First-principles data

crystal & symmetry & theory & result \\
\hline
tetragonal La$_{5}$Sn$_{3}$ & #140 & r2SCAN & E$_{form}$ -0.8 eV atom⁻¹ \\
triclinic C$_{24}$H$_{24}$CuN$_{6}$O$_{8}$S$_{2}$ & #2 & r2SCAN+rVV10 & effective mass m$_{n}$* for electrons 16° away from [10$\bar{1}$] 6.2 mₑ; effective mass m$_{n}$* for electrons 34° away from [101] 24 mₑ \\
cubic Ba$_{2}$Mg$_{6}$PdZn & #225 & r2SCAN & lightness in the CIE L*a*b* color space 78; CIE a* 1; yellowness (b*) -3; C* value in CIELAB color space 4 \\
rhombohedral SrNiCr$_{2}$O$_{8}$ & #148 & r2SCAN+U & E$_{form}$ -2.0 eV atom⁻¹ \\